Simulation summary

PdCd3 [Pm-3m], Fe substituting for Pd, 1 in 8 by DFT-PBEsol => lattice constant a 4.156 Å, avg. dopant–NN distance (12 neighbors) 2.926 Å, relative variation of the volume per atom -0.256 %